Within r²SCAN, PuU$_2$Ca$_3$N$_6$ (#12) is found to have a mean Bader atomic volume of calcium of 12.6 Å^3, a mean Bader atomic volume of uranium of 17.0 Å^3, a mean Bader atomic volume of plutonium of 18.1 Å^3 and a mean Bader atomic volume of nitrogen of 15.5 Å^3.